Calculated properties

G0W0@r²SCAN predicts that ZnSn$_2$O$_5$ (Cmcm, No. 63) (start: r²SCAN) has a least direct gap by G0W0 from r2SCAN of 3.57 eV and an excess of the least direct gap over the band gap by G0W0 from r2SCAN of 0.25 eV.
r²SCAN+U predicts that Ni$_4$OF$_6$ (P4/mbm, No. 127) has a volume of 13.1 Å³ per atom.